[PET-OMat-S (machine-learned potential)] (11-20) NiFe surface (space group R-3m), 7.6 Å thick: surface energy per unit area = 2.3 J/m^2
[PBE+D3(BJ)] Cs4Si2As3P (space group Cm): directionally averaged hole effective mass (harmonic mean) = 0.657 m_e
[DFT-LDA] (110) AgCuNiSn surface (space group F-43m), 6.7 Å thick: vacuum work function = 4.8 eV
[GGA-PBEsol] NbNiAl2 (space group I-4m2): elastic tensor component C13 = 116.4 GPa, elastic tensor component C33 = 200.4 GPa, elastic tensor component C44 = 50.89 GPa
[GGA-PBE] AuAgHg2 (space group Pmm2), Pd_Au center, with 25% palladium and -1.5% equibiaxial strain parallel to (001) in the ordered crystal's frame: near-Fermi-level density of states (DOS, window half-width ≈ 0.4 eV) = 0.315 states/eV per atom
[GGA-PBE] CdHg4Te5 (space group I-4m2), (100) surface, 9.4 Å film: surface energy per unit area = 0.1 J/m^2
[HSE06@PBE] lanthanum silver oxysulfide (LaAgOS) (space group P4/nmm), (100)-oriented surface, 8.1 Å thick: EA = 2.5 eV
[GGA-PBEsol] rutile titanium(IV) oxide (space group P42/mnm), N_O center, doped at 1 in 16, biaxially strained by -1.2% in the (001) plane: cell length a = 4.539 angstrom, lattice parameter c = 2.979 angstrom, average bond length at the dopant site (3 nearest neighbors) = 1.972 angstrom, ΔV_atom/V_atom = 0.429 %
[GGA-PBE] Sn4Se3STe4, sheet: near-Fermi-level density of states (DOS, window half-width ≈ 0.4 eV) = 0.275 states/eV per atom, enthalpy of mixing from the two-dimensional end members SnSeTe and SnSTe of the same structure type = 1.786 meV atom⁻¹
[GGA-PBEsol] BPS2O2 (space group C2): directionally averaged hole effective mass (harmonic mean) = 0.893 m_e, shear modulus (VRH average) = 43.01 GPa, VRH Young's modulus = 100.2 GPa, frequency of the highest optical mode at Γ in the computed cell = 927.9 1/cm, Poisson's ratio (Hill) = 0.164, longitudinal wave velocity of the polycrystalline aggregate = 6.470 km/s
[r²SCAN] boron antimonide (BSb) (space group F-43m), Be_B center, substitution level 1/16: energy of substitution = -0.2 eV
[r²SCAN] SbAsO4, sheet: ionization potential = 7.0 eV
[r²SCAN] Ge3Si (space group P3m1), V_Ge⁰ center (site 2 of 6), Ge-rich case, periodic cell with 32 atoms (remark: doubtful: it includes the strain energy of another functional's geometry): energy of formation = 2.7 eV
[r²SCAN] CsLaNF (space group R3m): calculated direct gap Eg,dir = 1.712 eV
[HSE06@PBE] (110) zircon-type BNbO4 surface, 6.5 Å thick: ionization potential = 9.0 eV
[GGA-PBE] SiNb2N3 (space group P-3m1), (10-10) surface, 9.9 Å film: average nearest-neighbor distance ⟨dNN⟩ = 1.933 angstrom, slab thickness between the outermost nuclei = 8.710 angstrom, minimum distance between any two atoms = 1.763 angstrom
[r²SCAN] TaMoN (space group P4/nmm), O substituting for N, 1 in 8: energy of substitution = -0.8 eV
[mBJ] HfSnSi2O8 (space group Imm2): directionally averaged hole effective mass (harmonic mean) = 1.843 m_e
[DFT-LDA] (111) L12 PtNi3 surface, 6.3 Å thick: vacuum work function = 5.3 eV
[PET-OMat-S (machine-learned potential)] (001) SiGe surface (space group C2/m), H-terminated 13.4 Å slab: excess energy per unit surface area vs. the bulk and free H2 molecules = 0.259 J/m^2
[GGA-PBE] TiSi2O6 (space group C2), N substituting for O (site 3 of 3), 1 in 24: cell length a = 9.485 angstrom, unit cell dimension b = 5.062 angstrom, lattice parameter c = 5.799 angstrom, average bond length at the dopant site (2 nearest neighbors) = 1.799 angstrom, ΔV_atom/V_atom = 0.880 %
[r²SCAN] Sc2InGaSi4O14 (space group C2): calculated band gap = 4.6 eV
[GGA-PBEsol] (11-20) MgZnO2 surface (space group R-3m), 6.1 Å thick (remark: doubtful: it includes the strain energy of another functional's geometry): surface energy per unit area = 2.1 J/m^2
[r²SCAN] WGeSi, (100) film, t ≈ 8 Å, outermost Ge atoms replaced with Pt: vacuum work function = 4.8 eV